{"compound": "Al3B4N7", "space_group": "R3m, rhombohedral", "system": "at 10 GPa", "method": "PBEsol", "calculated energy gap [eV]": 2.82}
{"compound": "Nb3Fe2Pd", "space_group": "P4/mmm", "method": "PBEsol", "calculated energy gap [eV]": 0.00}
{"compound": "Ba3MoO6", "space_group": "C2/m, monoclinic", "system": "+1.5% biaxial strain in the (001) plane", "method": "r2SCAN+D3(BJ)-ATM", "calculated energy gap [eV]": 2.38}
{"compound": "Pd5GeSi4", "space_group": "P4/mmm, tetragonal", "method": "r2SCAN", "calculated energy gap [eV]": 0.00}
{"compound": "Hf2Zr4Ni5Ru", "space_group": "I4mm, tetragonal", "method": "r2SCAN", "calculated energy gap [eV]": 0.00}
{"compound": "RaSrSTe", "space_group": "R3m", "system": "+2% uniaxial strain along [0001]", "method": "WC", "calculated energy gap [eV]": 1.61}
{"compound": "MnGa2Al6", "space_group": "P-62m, hexagonal", "method": "PBEsol", "calculated energy gap [eV]": 0.00}
{"compound": "zirconium silicate", "space_group": "I41/amd, tetragonal", "system": "+4.5% biaxial strain in the (110) plane", "experiment": "unstrained ZrSiO4 (body-centred tetragonal, I41/amd): band gap = 6.5 eV (approximate)", "method": "AM05", "calculated energy gap [eV]": 4.26}